Simulation summary

Ni₃K₂S₄(010) surface (Fddd, orthorhombic), 9.9 Å film; CHGNet 0.3.0 (machine-learned potential); surface energy γ 0.41 J m⁻²
GeSiC (I41md), (110) surface, 3.6 Å film; DFT-PBEsol; surface energy γ 1.27 J m⁻²
Al₄Ni(110) surface (I4/mmm, tetragonal), 7.8 Å film; DFT-r2SCAN; surface energy γ 1.43 J m⁻²
PbAg₂Br₄(010) surface (C2/m, monoclinic), 11.2 Å film; DFT-HSE06 (remark: doubtful: it includes the strain energy of another functional's geometry); surface energy γ 0.15 J m⁻²
InZnHf₂(110) surface (P4/mmm, tetragonal), 6.4 Å film; DFT-HSE06 (remark: doubtful: it includes the strain energy of another functional's geometry); surface energy γ 1.55 J m⁻²
Sc6Zn5Sn (Cmmm), (010) surface, 7.1 Å film; DFT (LDA) (remark: doubtful: it includes the strain energy of another functional's geometry); surface energy γ 1.57 J m⁻²
IrSr₃N₃(0001) surface (P6₃/m, hexagonal), 13.1 Å film; r2SCAN+D3(BJ); surface energy γ 0.89 J m⁻²
PdPtFe₃Mn(110) surface (Pmm2, orthorhombic), 8.5 Å film; DFT-HSE06 (remark: doubtful: it includes the strain energy of another functional's geometry); surface energy γ 1.59 J m⁻²
TaGaBaO₅(010) surface (C2/c, monoclinic), 9.4 Å film; DFT-r2SCAN; surface energy γ 2.17 J m⁻²
double perovskite NiMnSc₂O₆(010) surface, 10.7 Å film; PBEsol+U (remark: not the ground state; doubtful: it includes the strain energy of another functional's geometry); surface energy γ 1.76 J m⁻²
Al₂Cu₃Pt₂(112̄0) surface (R3m, rhombohedral), 4.1 Å film; DFT-HSE06 (remark: doubtful: it includes the strain energy of another functional's geometry); surface energy γ 1.58 J m⁻²
TaNaN₂(110) surface (I4̄2d, tetragonal), 11.3 Å film; DFT-r2SCAN; surface energy γ 2.01 J m⁻²
MoHfN(100) surface (P4/nmm, tetragonal), 9.5 Å film; MACE-MPA-0 (machine-learned potential); surface energy γ 2.58 J m⁻²
PbSnPo2 (R-3m), (10-10) surface, 8.0 Å film; optB88-vdW (remark: doubtful: it includes the strain energy of another functional's geometry); surface energy γ 0.43 J m⁻²
ZnHgSe₂(110) surface (I4̄2d, tetragonal), 8.3 Å film; MACE-MPA-0 (machine-learned potential); surface energy γ 0.20 J m⁻²
SrSnO3 (Cmcm), (110) surface, 9.2 Å film; r2SCAN+D3(BJ); surface energy γ 1.46 J m⁻²
AlLa₅Mg₄(110) surface (P4/mmm, tetragonal), 10.9 Å film; PET-OMat-S (machine-learned potential); surface energy γ 0.68 J m⁻²
VHfO₄(100) surface (C2/m, monoclinic), 6.0 Å film; DFT-HSE06; surface energy γ 0.62 J m⁻²
CuAg₄(110) surface (Pmmm, orthorhombic), 4.5 Å film; DFT-r2SCAN; surface energy γ 0.98 J m⁻²
CdK₂SiTe₄(100) surface (I4̄2m, tetragonal), 4.2 Å film; DFT-PBEsol; surface energy γ 0.22 J m⁻²
Ta2Ti3C5 (Immm), (010) surface, 6.5 Å film; DFT-PBEsol; surface energy γ 1.85 J m⁻²
SnLa₂Se₅(100) surface (Pbam, orthorhombic), 12.1 Å film; DFT-PBEsol; surface energy γ 0.45 J m⁻²
Ba2SeTe (R-3m), (11-20) surface, 14.3 Å film; SevenNet-l3i5 (machine-learned potential); surface energy γ 0.47 J m⁻²
PdLaSi(100) surface (I4₁md, tetragonal), 8.5 Å film; DFT-HSE06 (remark: doubtful: it includes the strain energy of another functional's geometry); surface energy γ 1.27 J m⁻²
W₅Nb₄(100) surface (I4/mmm, tetragonal), 19.2 Å film; DFT (LDA) (remark: doubtful: it includes the strain energy of another functional's geometry); surface energy γ 4.16 J m⁻²
CuSr₂P₂O₈(001) surface (C2/m, monoclinic), 6.3 Å film; DFT-HSE06 (remark: not the ground state); surface energy γ 0.37 J m⁻²
Ti3MoC4 (R-3m), (11-20) surface, 4.6 Å film; HSEsol (remark: doubtful: it includes the strain energy of another functional's geometry); surface energy γ 4.01 J m⁻²
Mo₃Ta(100) surface (P4/nmm, tetragonal), 9.5 Å film; r2SCAN+SOC (remark: doubtful: it includes the strain energy of another functional's geometry); surface energy γ 3.68 J m⁻²
Lu₂MgGe₂(100) surface (P4/mbm, tetragonal), 14.1 Å film; DFT (LDA) (remark: doubtful: it includes the strain energy of another functional's geometry); surface energy γ 1.61 J m⁻²
Al₂GaNi₄Y(112̄0) surface (R3̄m, rhombohedral), 8.0 Å film; HISS (remark: doubtful: it includes the strain energy of another functional's geometry); surface energy γ 1.72 J m⁻²
SnRuCa(100) surface (P4/nmm, tetragonal), 9.0 Å film; DFT-r2SCAN; surface energy γ 1.23 J m⁻²
SnPbS₂(101̄0) surface (P3̄m1, trigonal), 11.9 Å film; HISS (remark: doubtful: it includes the strain energy of another functional's geometry); surface energy γ 0.11 J m⁻²